1. BaAg2Sn2 [I4/mmm]: DFT-r2SCAN energy of formation -0.43 eV per atom